Calculated properties

PtF4 [I41md] | SCAN+rVV10 | calculated band gap: 1.88 eV
MoCrMnAl [F-43m] | PBEsol | lattice constant a: 5.891 Å | density: 7.468 g/cm³ | mean distance to the nearest neighbour: 2.551 Å | mean distance from Cr to its 8 nearest neighbours: 2.551 Å
NbRh3 [Pm-3m], (111) surface, 6.7 Å film | r2SCAN+SOC | surface energy: 2.57 J/m2
Pd (palladium), (311) surface, 8.2 Å film | PBEsol | surface energy: 1.99 J/m2; vs observed: Pd (fcc, Fm-3m): mean surface energy 2.1 J/m²
CsMg2Zn2As3 (cesium magnesium zinc arsenide) [Pmmm, No. 47], Au atom occupying a Zn lattice site, 1 in 8 | optB88-vdW (remark: doubtful: it includes the strain energy of another functional's geometry) | substitution energy: 0.62 eV
Ga2PBi [I-42d, No. 122], (110) surface, 4.2 Å film | SCAN | electron affinity: 3.73 eV
VMoF6 [R-3] | r2SCAN | calculated gap between filled and empty levels: 0.545 eV
HfCu2In intermetallic [Fm-3m, No. 225], (110) surface, 4.5 Å film | r2SCAN | work function: 4.16 eV
La3Pt2Cu4 [C2/m], (110) surface, 7.9 Å film | WC | work function: 3.24 eV
Sr2MnO3F [P4/nmm, No. 129], (100) surface, 3.8 Å film | optB88-vdW (remark: not the ground state) | ionization energy: 3.44 eV
beta-Li3TaO4 [C2/c], Sn substituting for Ta, 1 in 4 | AM05+U | net spin moment of the cell: 0.999 μB | largest spin moment on one atom: 0.265 μB
NbVMn2 [P4/mmm], (110) surface, 8.3 Å film | vdW-DF2 (remark: doubtful) | work function: 4.77 eV